Task: estimate the DFT-PBEsol result for Zr3CN2 in P-3m1 (uniaxially strained by +0.75% along [1-100]).
Answer: a 3.269 Å, lattice parameter c 7.922 Å, crystal density 7.137 g/cc, average nearest-neighbour interatomic distance 2.283 Å, minimum distance from Zr to its nearest neighbors 2.273 Å and longest Zr bond length in the first coordination shell 2.336 Å

Q: What does DFT (LDA) give for CoNi3Si8 in Pmmm (-2% biaxial strain in the (001) plane)?
A: The computed bandgap energy is 0.0 eV.